Computed values

Within r²SCAN+rVV10, the band of the umbrella of CH3 bonded to Ga (2 modes per cell) at the reacting site after the step O-SiMe3* + GaMe3 → O-GaMe2* + SiMe4 (earlier: SiMe3(NMe2) binds at O-H and loses NMe2 as HNMe2) on α-cristobalite SiO2(101) with 4.9 single silanols per nm² (1.6 nm² cell) (remark: not checked against measurements; the product may have lower forms) is found to have an infrared intensity (per cell, field normal to the surface) of 5.0 km/mol.